At the r²SCAN level, CdS2 [P-421m] shows a theoretical density of 4.36 g/cc, an energy above the lowest-energy combination of other phases of 138 meV/atom and a cohesive energy of 2.73 eV per atom.
According to r²SCAN+U, LiSr$_6$La$_2$V$_3$O$_{16}$(001) surface [P$\bar{1}$] (on: anion) has a H adsorption energy at an anion site of -1.19 eV.
According to r²SCAN, YCu$_8$ [R$\bar{3}$m] has a bulk modulus K of 132 GPa.
According to r²SCAN+rVV10, Ba$_2$(PO$_4$)I [P2$_1$/c] has a theoretical density of 4.70 g/cc, an energy above the lowest-energy combination of other phases of -12 meV/atom and a cohesive energy of 5.61 eV per atom.
At the G0W0 with spin-orbit coupling level, KSr(NH)(NH2) [P21/m] shows a calculated band gap of 3.36 eV.
At the r²SCAN level, Pd$_5$Cd [C2/m] shows an E$_{form}$ of -0.20 eV per atom.
According to r²SCAN, Pb$_3$In$_2$Te$_3$I$_2$ [Cmcm] has a calculated band gap of 0.76 eV.
At the GGA-PBEsol level, Ba3Ga3VSi2O14 [P321] shows an average volume per atom of 13.7 Å³ per atom.
According to G0W0 with spin-orbit coupling, CsTaF$_6$ [R$\bar{3}$] has a calculated band gap of 11.09 eV.
At the r²SCANh level, AgIn(SO$_4$)$_2$ [C2/m] shows an E$_{form}$ of -1.44 eV per atom.
At the r²SCAN+rVV10 level, CsAgTeSe$_2$ [C2/m] shows a rigidity modulus of 10 GPa and a Young's modulus of elasticity of 26 GPa.
According to GW (G0W0@r²SCAN), Y$_2$BeO$_4$ [Pnma] (start: r²SCAN) has a calculated band gap of 6.52 eV.
According to r²SCAN+rVV10, ZnAlSbTe [Cc] has an average volume per atom of 28.7 Å³ per atom.
At the r²SCANh level, Pt15TcS16 [C2/m] shows a net magnetic moment μ of 0.09 μB per atom.
At the r²SCAN+rVV10 level, Li$_2$Hg$_3$Cd$_6$GeTe$_4$Se$_8$ [P222] shows a net magnetic moment μ of 0.00 μB per atom.
According to G0W0 with spin-orbit coupling, Zn$_2$AlAsSe$_2$ [Imm2] has a calculated band gap of 2.70 eV.
According to r²SCAN, La3CBi [Pnma] has a bulk modulus K of 55 GPa.
At the r²SCAN+rVV10 level, HfRuTe$_4$ [Pnma] shows an average volume per atom of 26.4 Å³ per atom.
At the r²SCAN level, CoAl$_3$(110) surface [C2/m] (spin-paired calculation) shows an E$_{surf}$ of 1.63 J m⁻².
According to r²SCAN+U, Mg$_4$FeO$_5$ [Cm] has a theoretical density of 4.08 g/cc and an energy above the lowest-energy combination of other phases of 11 meV/atom.
At the r²SCAN+rVV10 level, PbSnSb2Te2 [P3m1] shows an E$_{form}$ of -0.22 eV per atom.
According to r²SCANh, Ag16Hg7PdGe8S32 [P1] has a calculated band gap of 1.01 eV.
At the r²SCAN level, Ba$_2$NiRhP$_2$(100) surface [Cmc2$_1$] shows an E$_{surf}$ of 0.56 J m⁻².
According to r²SCAN, Cu$_2$Mg$_2$(SO$_4$)$_3$ [Pbcn] has an average volume per atom of 12.3 Å³ per atom.